Computed values

Cl hopping between interstitial positions in 2H-AlN (path: the lowest for long-range travel, charge +1) was studied in HSE06 (remark: not checked against measurements), where its ΔP_min, lowest principal value of the transition-state elastic dipole tensor less the orientational average of the ground-state one (P > 0 for expansion) equals -11.0 eV, its second-largest eigenvalue of the migration dipole tensor P_sad − ⟨P_gs⟩, ground state averaged over its orientations, positive sign for dilation equals 4.8 eV and its ΔP_max, largest principal elastic dipole of the transition state after subtracting the orientation-averaged ground-state dipole (positive for dilatation of the crystal) equals 14.7 eV.

Within r2SCAN-D4//rev-vdW-DF2, the sublimation Rh2(C5HF6N2)4(MeCN)2(s) → Rh2(C5HF6N2)4(MeCN)2(g) (C5HF6N2 has SMILES FC(F)(F)c1cc(C(F)(F)F)[n-]n1) (molecular solid, P-1, 1 f.u. per primitive cell) (remark: the same calculation in rev-vdW-DF2 missed its lab check on differences between like compounds) is found to have a vibrationless sublimation energy Δ_subE at 0 K of 162.0 kJ/mol, an estimated sublimation enthalpy ΔH_sub at 298 K (static ΔE_sub − 2RT) of 157.1 kJ/mol and a DFT-D4 dispersion term in the electronic sublimation energy of 102.8 kJ/mol.

Within r2SCAN+rVV10, bis(cyclopentadienyl)dihydridomolybdenum adsorbed on a full inhibitor layer of butanethiol (bound by BuSH → C4H9S* + ½ H2; 5.9 per nm²), less one molecule per cell, on bare Mo(110) (1.54 nm² cell) (remark: not checked against measurements) is found to have a molecular adsorption energy, E(surface + molecule) − E(surface) − E(molecule) of -0.49 eV.

gaseous NbF2Cl (name: chlorodifluoroniobium) was studied in PBE0-D3(BJ)//ωB97X-D3(BJ) (remark: not checked against measurements), where its vertical ionization potential equals 8.66 eV, its adiabatic ionization energy equals 8.34 eV and its EA_v equals 1.01 eV.

gaseous SiH2Cl (name: chlorosilyl radical) was studied in B2GP-PLYP-D3(BJ)//ωB97X-D3(BJ), where its adiabatic ionization energy equals 7.82 eV and its adiabatic electron affinity (AEA) equals 1.74 eV.

the gas-phase formation of MoHCl4 and SiH3SiH2Cl from MoCl5 and Si2H6 via ligand exchange was studied in ωB97M-V//ωB97X-D3(BJ) (remark: not checked against measurements), where its enthalpic barrier at 298 K from infinitely separated reactants along the doublet reaction path equals 44.6 kJ/mol.

the gas-phase reaction SiCp(OMe)3 → SiCp(OMe)2 + OMe was studied in a collision-limit estimate on r2SCAN-D4//PBE0-D3(BJ) (remark: not checked against measurements), where its log10 k_∞ (s⁻¹), upper bound, 200 °C equals -32.4, its log10 k_∞ (s⁻¹), upper bound, 300 °C equals -23.3 and its log10 k_∞ (s⁻¹), upper bound, 400 °C equals -16.9.

Within ωB97M-V//ωB97X-D3(BJ), bond cleavage in gaseous BHI2⁻ yielding BI2⁻ and a neutral H atom (remark: not checked against measurements) is found to have an energy of dissociation at 0 K of 3.35 eV.

Within r2SCAN, an In atom (bonded to 5 O; to 6 O without the defect; 2.35 Å from the defect) at an O vacancy (charge +2; the missing O was bonded to 2 In and 2 Ga; nearest metals Ga at 2.0 Å, In at 2.4 Å, In at 3.0 Å, Ga at 3.1 Å and In at 3.3 Å) in amorphous oxide of In and Ga in the atomic ratio 1:5 (remark: such values missed their lab check, which had only other elements; a learned potential made the glass; includes a lasting rearrangement of the glass) is found to have a ¹¹⁵In NMR quadrupolar coupling parameter C_Q of 162 MHz and an asymmetry η_Q of the quadrupole coupling tensor of 0.87.

Within transition-state theory on ωB97M(2)//PBE0-D3(BJ), the gas-phase reaction TeHI → Te + HI (remark: not checked against measurements; the products need a change of spin) is found to have a log10(k∞/s⁻¹) at 200 °C of -5.7, a log10(k∞/s⁻¹) at 300 °C of -2.3 and a log10(k∞/s⁻¹) at 400 °C of 0.0.

A surface Ni atom (bonded to 6 Al and 3 Ni, and to C of the adsorbate; level with the adsorbate-free surface's top heavy atom) beside intact adsorbed acetone on clean (110) surface of NiAl (coverage = 1.08/nm2) was studied in r2SCAN on r2SCAN+rVV10 geometries, where its Q_Bader of Ni (ground state) equals -1.17 e and its Bader charge of Ni with the core hole (hole charge included) equals -0.62 e.

Within PBEsol, perovskite PbTiO3 ((001) film at +3% biaxial strain, space group Pmc21) (remark: not checked against measurements; functionals give different space groups) is found to have an ω_min of the optical phonons at Γ (20-atom cell, nonanalytic term excluded) of 27 cm^-1 and a highest Γ-point optical phonon frequency (20-atom cell, without LO-TO splitting) of 789 cm^-1.